First-principles data

compound  space group  case  functional  remark  smallest-magnitude principal value of the HFC tensor A(¹³⁹La) [MHz]  principal ¹³⁹La hyperfine coupling of second-largest magnitude [MHz]  largest-magnitude principal value of the ¹³⁹La hyperfine tensor [MHz]
hexagonal lanthanum oxide  P-3m1  Si_La defect, charge 0, spin 1/2, about Cs symmetry, nucleus: La with 7 O at 2.35 to 2.74 Å, 8.64 Å from the atom with the most spin  HSE  hardly checked against measurements for such a metal; this charge is never the stable one; probably depends on the cell's size; the orbital term is left out, and may be large; the isotropic part lacks core polarization  12.0  12.5  12.9